Simulation summary

Task: estimate the DFT (PBEsol) result for AgFeAsCl (space group R3m) (remark: not the ground state).
Answer: total magnetic moment per atom 0.26 μB/atom